Relaxed structures from a DFT study of the reaction Sn-O + NH3 → Sn-NH2 + H-O of one molecule with one Sn-O bond in amorphous SnO2

They can include metastable forms, forms that only their symmetry keeps from distorting, and reference structures, such as a clean host or a free molecule. Many lattices were held, and may come from another functional. Learned potentials proposed many of the starting structures, and made any amorphous part.

A cell of the film after the reaction (3 H, 1 N, 70 O and 35 Sn atoms), relaxed in r2SCAN+rVV10:
109
Lattice="10.684 0.0784 0.0912 0.0793 10.8844 -0.5332 0.0901 -0.5462 10.9422" pbc="T T T"
O 5.349 7.066 -0.286
O 0.152 1.792 0.046
O 9.477 4.035 0.146
O 7.898 8.63 0.144
Sn 3.43 9.746 0.147
O 1.54 10.549 0.254
Sn 7.377 6.786 0.444
Sn 4.938 5.148 0.496
H 5.904 9.679 0.818
O 2.145 3.019 0.858
Sn 0.173 6.726 1.136
O 7.118 0.429 1.213
O 3.811 0.758 1.24
H 5.293 8.291 1.249
Sn 8.808 10.008 1.284
N 5.189 9.295 1.442
O 7.605 3.284 1.547
O 3.345 5.81 1.509
O 8.985 6.142 1.452
O 2.58 8.571 1.508
O 4.764 3.297 1.648
Sn 1.059 1.454 1.936
O 6.232 5.863 1.87
O 10.122 8.657 1.936
O 0.492 4.827 2.05
H 4.316 0.692 2.145
Sn 9.255 4.268 2.335
Sn 6.314 2.033 2.385
Sn 2.373 4.345 2.498
O 10.239 0.272 2.677
O 7.328 8.087 2.664
O 1.125 7.161 2.825
Sn 0.975 9.358 2.915
Sn 3.183 7.296 2.957
O 7.963 10.712 3.04
O 10.187 2.645 3.103
O 2.068 0.212 3.317
O 5.057 0.731 3.338
Sn 6.181 9.615 3.263
O 2.248 2.67 3.462
Sn 6.73 6.494 3.75
O 7.547 2.518 3.947
O 8.552 5.393 3.904
O 4.924 7.857 3.964
O 2.823 5.588 4.057
O 2.483 8.733 4.204
Sn 9.255 1.164 4.313
Sn 3.281 1.344 4.549
O 5.764 4.945 4.467
O 10.629 10.246 4.566
O 6.461 9.989 5.172
O 0.155 4.706 5.324
O 7.62 7.437 5.298
O 4.897 2.334 5.364
O 0.265 7.418 5.405
Sn 6.636 3.564 5.539
Sn 9.286 6.22 5.707
O 3.96 -0.105 5.832
Sn 1.757 5.958 5.798
Sn 3.728 8.788 5.759
O 1.874 1.605 6.048
O 9.863 2.014 6.013
Sn 0.126 9.299 6.339
O 7.349 1.762 6.354
O 2.573 4.125 6.394
O 8.155 4.708 6.498
O 3.146 7.087 6.549
Sn 5.605 0.828 6.649
Sn 0.703 3.231 6.632
O 8.953 10.225 6.64
O 2.166 9.72 6.714
Sn 7.294 8.847 6.76
O 5.179 8.651 7.106
O 5.685 4.04 7.342
O 9.045 7.528 7.269
O 0.778 5.699 7.628
Sn 2.384 0.757 7.813
Sn 8.892 1.39 7.761
O 4.22 1.69 7.909
O 6.4 6.616 7.895
Sn 3.819 3.767 7.969
O 6.481 -0.07 8.139
O 0.319 0.414 8.202
Sn 7.306 4.938 8.338
O 0.355 8.692 8.304
O 10.247 3.056 8.356
O 2.031 2.768 8.611
O 7.77 2.988 8.566
O 3.614 5.649 8.722
Sn 4.852 7.406 8.781
O 7.592 8.868 8.762
Sn 1.748 6.398 9.163
Sn 9.299 7.9 9.283
O 2.986 7.969 9.526
Sn 0.621 10.37 9.498
O 8.554 6.003 9.591
O 8.474 0.828 9.718
O 2.761 0.323 9.754
O 5.135 9.291 9.787
O 4.14 3.496 10.028
Sn 6.739 -0.379 10.108
Sn 0.625 3.071 10.087
O 0.267 7.19 10.325
O 6.789 4.37 10.418
O 9.65 9.693 10.371
O 5.944 1.452 10.528
Sn 7.841 2.588 10.495
O 1.323 4.923 10.535
Sn 3.929 1.676 10.807

A cell of the film after the gas was taken out (70 O and 35 Sn atoms), relaxed in r2SCAN+rVV10:
105
Lattice="10.684 0.0784 0.0912 0.0793 10.8844 -0.5332 0.0901 -0.5462 10.9422" pbc="T T T"
O 0.155 1.752 0.079
O 8.002 8.56 0.128
O 9.497 4.007 0.17
Sn 3.519 9.88 0.218
Sn 7.319 6.78 0.399
O 1.589 10.499 0.365
Sn 4.954 5.102 0.506
O 2.068 3.064 0.831
Sn 0.177 6.794 1.129
O 3.978 0.893 1.202
O 7.038 0.243 1.301
O 3.375 5.876 1.445
O 8.966 6.168 1.382
Sn 8.766 9.884 1.409
O 7.558 3.18 1.541
O 1.76 7.969 1.745
O 4.625 3.432 1.755
O 6.271 5.821 1.881
O 4.345 9.02 1.85
Sn 1.013 1.469 1.979
Sn 6.032 1.911 2.137
O 0.506 5.09 2.229
Sn 9.204 4.326 2.274
O 10.024 8.502 2.27
Sn 2.439 4.373 2.444
O 7.088 8.19 2.517
O 10.208 0.25 2.777
Sn 3.401 7.438 2.807
O 10.1 2.691 3.048
Sn 0.88 9.453 3.059
O 7.953 10.611 3.149
Sn 6.003 9.683 3.22
O 2.061 0.191 3.319
O 2.198 2.691 3.445
O 5.095 0.65 3.505
Sn 6.684 6.545 3.741
O 7.318 2.492 3.865
O 8.492 5.422 3.858
O 2.655 5.79 3.902
O 4.951 7.867 4.121
O 2.446 8.636 4.132
Sn 9.004 1.304 4.254
Sn 3.272 1.316 4.508
O 5.684 5.04 4.529
O 10.622 10.231 4.724
O 0.23 7.359 5.227
O 7.63 7.493 5.249
O 6.336 9.976 5.194
O 0.11 4.691 5.319
O 4.76 2.352 5.446
Sn 6.52 3.55 5.478
Sn 9.242 6.204 5.667
Sn 1.728 5.957 5.759
Sn 3.673 8.742 5.766
O 3.835 -0.106 5.923
O 1.828 1.594 6.016
O 9.777 2.006 5.962
O 7.282 1.747 6.323
O 2.5 4.118 6.403
O 8.088 4.704 6.448
Sn 0.637 3.182 6.549
O 3.143 7.029 6.538
Sn 10.676 9.242 6.474
Sn 5.544 0.809 6.691
O 2.059 9.614 6.684
O 8.861 10.218 6.663
Sn 7.206 8.866 6.758
O 9.121 7.605 7.196
O 5.089 8.682 7.193
O 5.641 3.984 7.349
O 0.758 5.823 7.608
Sn 2.3 0.661 7.742
Sn 8.865 1.343 7.754
O 6.364 6.607 7.858
O 4.16 1.623 8.004
Sn 3.764 3.742 7.969
O 6.419 -0.051 8.222
O 0.256 0.393 8.235
O 10.26 3.058 8.325
Sn 7.264 4.904 8.301
O 0.33 8.688 8.361
O 7.777 2.951 8.562
O 2.052 2.683 8.679
O 3.587 5.632 8.734
Sn 4.848 7.384 8.845
O 7.589 8.845 8.756
Sn 1.739 6.411 9.183
Sn 9.283 7.883 9.289
O 8.518 5.982 9.517
Sn 0.626 10.334 9.556
O 2.657 0.168 9.7
O 8.464 0.789 9.749
O 3.016 7.92 9.732
O 5.213 9.211 9.932
O 4.162 3.457 10.019
Sn 0.625 3.053 10.074
Sn 6.757 -0.428 10.19
O 0.223 7.198 10.322
O 6.793 4.334 10.407
Sn 7.849 2.563 10.503
O 1.278 4.923 10.53
O 9.678 9.675 10.509
O 5.455 6.464 10.639
O 5.957 1.448 10.705
Sn 3.817 1.614 10.651
